Calculated properties

polar Pca2₁ phase of Hf0.5Zr0.5O2 with 6.25 cat.% Ca and compensating vacancies on 3.12% of O sites, (001) film with εxx = εyy = 0% in the film plane, one quasirandom Hf15Zr15Ca2O62 supercell, monodomain, index 1 for the long axis, index 3 for the polarization direction relative to fluorite / r2SCAN meta-GGA (remark: not checked against measurements) / piezoelectric stress coefficient e33 -1.02 C/m2 / piezoelectric stress coefficient e31 -1.16 C/m2 / piezoelectric stress coefficient e32 -1.52 C/m2 / piezoelectric stress coefficient e15 -0.21 C/m2 / piezoelectric stress coefficient e24 0.58 C/m2
α-Al2O3(0001) (initially bare) at a coverage of 5.1 HBr/nm², removal of one surface atom as AlBr3(g), 1.37 nm² supercell / rev-vdW-DF2//r2SCAN+rVV10 (remark: not checked against measurements; an upper bound) / ΔE_removal at the most favorable site found, with any ligands drawn from the surface 6.21 eV
Si(nPr)Cl3 adsorbed on bare β-Mo2N(001), coverage 0.69 per nm², reacted: split into SiC3H7Cl2 (on Mo) and Cl (on Mo), 1 Si-Cl bond opened / r2SCAN+rVV10 (remark: this method missed its lab check; the surface is metastable, as it has a lower form; other products may be lower) / E_ads for reactive adsorption from the gas phase (negative if exothermic) -3.71 eV
monoclinic (P21/c) ZrO2, clamped to the polar phase's (111) plane at +3% biaxial strain, in its own lowest orientation / r2SCAN meta-GGA (remark: not checked against measurements) / shortest edge length of the pseudo-cubic unit cell 5.010 angstrom / intermediate-length cell edge in the pseudocubic setting 5.181 angstrom / largest of the three pseudocubic cell lengths 5.372 angstrom